Computed values

Ag2CdGeS4 (Pmn21) was studied in HSE06 with spin-orbit coupling where it matters, at 300 K, where its valence-band DOS effective mass md* from HSE06 equals 1.12 m₀.